DFT results

formula	case	functional	remark	result
BAs (F-43m) at a substitutional Be doping level of 5.7×10²⁰ cm⁻³ (B-site dopant fraction x = 1.56%)	periodic array of neutral dopants, at the undoped r2SCAN lattice, no spin-orbit coupling	LAK on r²SCAN geometries	not checked against measurements	E_VBM − EF (pristine host, rigid bands, equal hole concentration) 0.249 eV; Fermi-level density of states N(EF) for the same number of holes in rigid host bands 3.6e+21 per eV per cm³
SiGe (F-43m) with Zn on 6.25% of the Ge sites (1.5×10²¹ cm⁻³)	ordered alloy, periodic array of neutral dopants, at the undoped r2SCAN lattice, no spin-orbit coupling	LAK on r²SCAN geometries	not checked against measurements	E_VBM − EF (pristine host, rigid bands, equal hole concentration) 0.660 eV; Fermi-level density of states N(EF) for the same number of holes in rigid host bands 7.8e+21 per eV per cm³
GaP (F-43m) with a substitutional cadmium concentration of 1.5×10²¹ cm⁻³ (6.25% of the gallium sublattice)	periodic array of neutral dopants, at the undoped r2SCAN lattice, no spin-orbit coupling	r2SCAN	not checked against measurements	height of the valence-band maximum (VBM) above the Fermi energy 0.288 eV; distance of the Fermi level below the bottom of the conduction band 2.072 eV
Be-doped Ge (Fd-3m, 3.4×10²⁰ cm⁻³, 0.781 at.% substitutional Be)	periodic array of neutral dopants, at the undoped r2SCAN lattice, no spin-orbit coupling, conduction band edge taken at L	LAK on r²SCAN geometries	not checked against measurements	E_VBM − EF (pristine host, rigid bands, equal hole concentration) 0.322 eV; Fermi-level density of states N(EF) for the same number of holes in rigid host bands 3.5e+21 per eV per cm³
Si3Ge (P-4m2) with Tl on 6.25% of the Ge sites (7.5×10²⁰ cm⁻³)	ordered alloy, periodic array of neutral dopants, at the undoped r2SCAN lattice, no spin-orbit coupling	TASK on r²SCAN geometries	not checked against measurements	height of the valence-band maximum (VBM) above the Fermi energy 0.283 eV; distance of the Fermi level below the bottom of the conduction band 0.868 eV
GaSb (F-43m) with a substitutional magnesium concentration of 1.1×10²¹ cm⁻³ (6.25% of the gallium sublattice)	periodic array of neutral dopants, at the undoped r2SCAN+rVV10 lattice, no spin-orbit coupling	TASK on r²SCAN geometries	not checked against measurements	height of the valence-band maximum (VBM) above the Fermi energy 0.379 eV; distance of the Fermi level below the bottom of the conduction band 1.362 eV
AlSb (F-43m) with Zn on 1.56% of the Al sites (2.7×10²⁰ cm⁻³)	periodic array of neutral dopants, at the undoped r2SCAN+rVV10 lattice, no spin-orbit coupling	TASK on r²SCAN geometries	not checked against measurements	penetration of the Fermi level into the valence band of the impurity-free host with as many holes in a uniform negative background 0.115 eV
GaP (F-43m) with a substitutional magnesium concentration of 1.5×10²¹ cm⁻³ (6.25% of the gallium sublattice)	periodic array of neutral dopants, at the undoped r2SCAN lattice, no spin-orbit coupling	LAK on r²SCAN geometries	not checked against measurements	penetration of the Fermi level into the valence band of the impurity-free host with as many holes in a uniform negative background 0.321 eV
P-4m2 GaAlAs2 doped with 1.4×10²¹ cm⁻³ Zn (12.5% of the Ga sites)	ordered alloy, periodic array of neutral dopants, at the undoped r2SCAN lattice, no spin-orbit coupling	HSE06 on r²SCAN geometries	not checked against measurements	penetration of the Fermi level into the valence band of the impurity-free host with as many holes in a uniform negative background 0.297 eV
BP (F-43m) at a substitutional Be doping level of 6.7×10²⁰ cm⁻³ (B-site dopant fraction x = 1.56%)	periodic array of neutral dopants, at the undoped r2SCAN lattice, no spin-orbit coupling	LAK on r²SCAN geometries	not checked against measurements	E_VBM − EF (pristine host, rigid bands, equal hole concentration) 0.231 eV; Fermi-level density of states N(EF) for the same number of holes in rigid host bands 4.5e+21 per eV per cm³
P-4m2 Si3Ge doped with 1.5×10²¹ cm⁻³ Tl (12.5% of the Ge sites)	ordered alloy, periodic array of neutral dopants, at the undoped r2SCAN lattice, no spin-orbit coupling	r2SCAN	not checked against measurements	height of the valence-band maximum (VBM) above the Fermi energy 0.402 eV; distance of the Fermi level below the bottom of the conduction band 0.674 eV
crystalline InAlP2 (P-4m2) with 6.8×10²⁰ cm⁻³ of Cd impurities at 6.25% Al-site occupancy	ordered alloy, periodic array of neutral dopants, at the undoped r2SCAN lattice, no spin-orbit coupling	LAK on r²SCAN geometries	not checked against measurements	E_VBM − EF (pristine host, rigid bands, equal hole concentration) 0.201 eV; Fermi-level density of states N(EF) for the same number of holes in rigid host bands 7e+21 per eV per cm³
InAs (F-43m) with a substitutional calcium concentration of 1.1×10²¹ cm⁻³ (6.25% of the indium sublattice)	periodic array of neutral dopants, at the undoped r2SCAN+rVV10 lattice, no spin-orbit coupling	HSE06 on r²SCAN geometries	not checked against measurements	height of the valence-band maximum (VBM) above the Fermi energy 0.246 eV; distance of the Fermi level below the bottom of the conduction band 0.856 eV
BP (F-43m) with Be on 6.25% of the B sites (2.7×10²¹ cm⁻³)	periodic array of neutral dopants, at the undoped r2SCAN lattice, no spin-orbit coupling	LAK on r²SCAN geometries	not checked against measurements	penetration of the Fermi level into the valence band of the impurity-free host with as many holes in a uniform negative background 0.554 eV
BP (F-43m) at a substitutional Si doping level of 6.7×10²⁰ cm⁻³ (P-site dopant fraction x = 1.56%)	periodic array of neutral dopants, at the undoped r2SCAN lattice, no spin-orbit coupling	TASK on r²SCAN geometries	not checked against measurements	penetration of the Fermi level into the valence band of the impurity-free host with as many holes in a uniform negative background 0.260 eV